Simulation summary

Calculations on vanadium on the Si site neighboring a C monovacancy in 4H-SiC (4H polytype, q = 0, S = 1/2, C(h)–Si(h) pair, ≈Cs point group) with PBEsol on HSE06 geometries yield a combined contribution of all carbon atoms to the net spin magnetisation of 0.07 electrons, a combined contribution of all silicon atoms to the net spin magnetisation of 0.10 electrons and a combined contribution of all vanadium atoms to the net spin magnetisation of 0.84 electrons.